Calculations on a (001)-oriented film of Ta2WSi6 (film thickness ca. 13 Å, {0001} surface in the underlying hexagonal setting, V substitution at the outermost Ta positions) with DFT (PBE) yield a calculated bandgap energy of 0.00 eV.
Calculations on In2GaAl3SbAs5 in Cm with r2SCAN meta-GGA yield a hole effective mass m_h* harmonically averaged over directions of 0.164 m0 and a mixing enthalpy with respect to Cm In2GaAl3Sb6 and Cm In2GaAl3As6 of 13.72 meV/atom.
With DFT (PBEsol), we obtain for the (11-20) facet of In2PBi in R3m (film 6.6 angstroms in thickness) a ⟨d_NN⟩ of 2.634 Å, a separation of the film's two opposite outermost atomic planes of 5.341 Å and a shortest nearest-neighbor distance of 2.524 Å.
Calculations on a (111)-oriented film of Rb2SbCl6 (approx. thickness 12 Å, Cs instead of the outermost Rb) with BLYP yield a workfunction of 4.87 eV.
Calculations on an In atom occupying an Al lattice site (In_{Al}) (next to 8 Al, 2 Nb and 2 Ta) in TaNbAl6 in C2/m (1-in-36 replacement) with DFT (PBEsol) yield a substitutional energy of 1.10 eV.
Calculations on a two-dimensional crystal of WMo2S6 in Cm (2-layer-thick film) with DFT (PBE) yield a calculated bandgap energy of 1.20 eV.
With DFT (PBE), we obtain for a neutral missing Hf atom (v_{Hf}) (15-fold site) in Hf5Si3 in P63/mcm (32-atom simulation cell) an electronic DOS in a window of about ±0.4 eV centered on the Fermi energy of 0.518 states/eV per atom.
When bulk GeO2 (rutile, P42/mnm) is measured, the band gap is 4.6 eV. With PBE+D3(BJ), we obtain for the (001) facet of alpha-cristobalite germanium dioxide (film 11.0 angstroms in thickness) a calculated bandgap energy of 1.85 eV.
Calculations on MoSn2S6 in R-3 with rev-vdW-DF2 yield an E_form of -0.54 eV per atom.
With SCAN, we obtain for the (11-20) facet of Al2GaP2As in P3m1 (film 5.9 angstroms in thickness) an electron affinity χ of 5.05 eV.
Calculations on a two-dimensional crystal of ZrAsBr with DFT-LDA (remark: doubtful) yield an ionisation energy of 5.32 eV.
With r²SCAN+D3(BJ)-ATM, we obtain for a Cl atom occupying a Se lattice site (Cl_{Se}) (site 2 of 3) in Ga4TeSe3 in P3m1 (with 8.33% chlorine) a calculated widest DOS gap near the Fermi level E_F of 0.406 eV and a calculated HOMO-LUMO gap of 0.000 eV.
Calculations on a two-dimensional crystal of InGaSeTe in Cm (2-layer-thick film) with GLLB-SC yield a hole effective mass m_h* harmonically averaged over directions of 1.699 m0.
With DFT (PBE), we obtain for the (110) facet of body-centered cubic molybdenum (film 13.4 angstroms in thickness) a ⟨d_NN⟩ of 2.679 Å, a separation of the film's two opposite outermost atomic planes of 11.00 Å and a shortest nearest-neighbor distance of 2.651 Å.
With r2SCAN meta-GGA, we obtain for neutral interstitial H (H_{i}) in HInO2 in Pmn21 (32-atom simulation cell) a greatest distance moved by any host atom of 0.461 Å.
Calculations on a neutral missing C atom (v_{C}) in zinc-blende titanium carbide in F-43m (32-atom simulation cell) with DFT (PBE) yield a calculated widest DOS gap near the Fermi level E_F of 0.309 eV and a calculated HOMO-LUMO gap of 0.000 eV.